Compound, Space group, Case, Method, Remark, Result
CsRbO₂Cl, Cm, -, HSE06, -, lowest optical-branch frequency at the BZ center (negative for an imaginary mode) 50.56 1/cm
ordered Sn₀.₅Ge₂.₅C, R3m, (0001) plane strained biaxially by +0.75%, r2SCAN, -, atomic volume 19.0 Å³/atom
MgZn2SSe2, P3m1, -, WC, -, E_f -0.83 eV per atom
PbS, P2₁/m, at 1.5 GPa, HSE06, -, lowest optical-branch frequency at the BZ center (negative for an imaginary mode) 33.77 1/cm
TaCoRh, C2/m, -, r2SCAN, -, density of states N(E) averaged over approximately EF ± 0.4 eV 0.678 states/eV per atom; highest Γ-point phonon frequency of the simulation cell 261.7 1/cm; TaRh₂–TaCo₂ mixing energy (C2/m endmembers as reference) 52.05 meV per atom
Cs₃Au₃P₂, R3̄m, uniaxial [112̄0] strain of +0.75%, HSE06, without LO-TO splitting, highest Γ-point phonon frequency 301 1/cm
SrMgTaPt₂, I4̄m2, -, PBEsol, -, density of states N(E) averaged over approximately EF ± 0.2 eV 1.012 states/eV per atom; modulus of rigidity (Hill average) 25.29 GPa; VRH-averaged elastic modulus E 70.42 GPa; elastic stiffness constant C11 122.9 GPa; elastic stiffness constant C12 98.67 GPa; elastic stiffness constant C13 98.36 GPa
Y2SeS2, C2/m, -, PBEsol, -, computed energy gap 1.09 eV
ZrGaAl₂, I4/mmm, -, optB88-vdW, -, density of states N(E) averaged over approximately EF ± 0.2 eV 0.321 states/eV per atom; avg. Fermi velocity vF 6.540 10⁵ m/s
In3GaTeSe2S, Pm, -, PBEsol, doubtful: it relaxed to a cell whose proportions differ from the given one's by over 8%, atomic volume 25.4 Å³/atom
GdAgGa₂Al, I4̄m2, -, r2SCAN, -, elastic stiffness constant C13 58.05 GPa; elastic stiffness constant C33 175.5 GPa; elastic stiffness constant C44 62.62 GPa; largest local magnetic moment (spin contribution) 7.131 Bohr magnetons; ν_VRH 0.242; polycrystalline P-wave velocity 4.671 km s⁻¹
Cu2C, Fm-3m, -, LDA, -, computed energy gap 0.00 eV
ordered Sc₀.₅Al₀.₅N, P3m1, -, evGW@r²SCAN, -, computed smallest valence-to-conduction band gap at the same k-point 5.152 eV
IrPt₃Rh₄, R3̄m, -, r²SCAN+SOC, -, E_f 0.01 eV per atom
SrBi₂HfO₆, R3, -, SevenNet-l3i5 (machine-learned potential), -, lowest optical-branch frequency at the BZ center (negative for an imaginary mode) 68.27 1/cm
YbPd2Si2, I4/mmm, -, PBEsol, -, E_f -0.91 eV per atom